Computed values

Within transition-state theory on HSE06-D3(BJ)//r2SCAN+rVV10, (cyclopentadienyl)tris(dimethylamido)zirconium adsorbed on a full inhibitor layer of (dimethylamino)trimethylsilane (bound by SiMe3(NMe2) + H* → SiC3H9* + C2H7N; 2.8 per nm²), less one molecule per cell, on amorphous SiO$_2$ surface with an OH density of 4.1 nm⁻² (1.45 nm² cell, gas at 10 Pa) (remark: not checked against measurements; one patch of a glass that a learned potential made; the slab has a lower form; with estimated vibrations) is found to have a log₁₀ of the equilibrium fractional surface coverage of the undissociated molecule at 250 °C, reactions excluded of -7.8.
The reaction Hf(NMe2)4 → Hf(NMe2)3* + NMe2* (with further changes of bonds; Hf(NMe2)4 = tetrakis(dimethylamido)hafnium) on bare NiSi(010), in the setting Pnma, whose b is the shortest axis (1.13 nm² cell) was studied in rev-vdW-DF2//r2SCAN+rVV10 (remark: not checked against measurements; other bonds change too; the slab has a lower form), where its reaction energy before product desorption, relative to the separated reactants equals -3.29 eV.
Within transition-state theory on optB88-vdW//r2SCAN+rVV10, the reaction MoO2Cl2 → MoO2Cl* + Cl* at a full inhibitor layer of 1,2-ethanedithiol (bound by ethanedithiol → C2H5S2* + ½ H2; 3.4 per nm²) on bare TiN(100) (1.78 nm² cell, gas at 10 Pa) (remark: not checked against measurements; from a constrained structure, not a true saddle; the inhibitors move aside, over an unknown barrier; the product can fall back, so it assumes a further step that takes 1 s; the reference layer relaxed to a lower form; with estimated vibrations) is found to have a log10 of net reaction events per site per second at 250 °C, disregarding competing reactions of -7.4, a log10 of net reaction events per site per second at 400 °C, disregarding competing reactions of -6.4 and a log10 of net reaction events per site per second at 550 °C, disregarding competing reactions of -7.7.
H2 adsorbed on OH-terminated a-TiO$_2$ (4.1 groups/nm²) following O–H* + Mo[N(CH3)2]4(g) → O–Mo[N(CH3)2]3* + HN(CH3)2(g) (1.46 nm² cell) was studied in r2SCAN+rVV10 (remark: one patch of a glass that a learned potential made; the precursor's own reaction is doubtful), where its dipole moment change per cell upon adsorption (positive end outward = positive) equals -0.01 e Å, its ΔZPE for adsorption equals 0.04 eV and its harmonic-limit adsorption entropy at 250 °C, 1 bar equals -66 J/(mol K).